Computed values

Crystal; Space group; Functional; Theoretical bandgap energy [eV]
C14H20O2; P2_1/c; HSE06; 2.97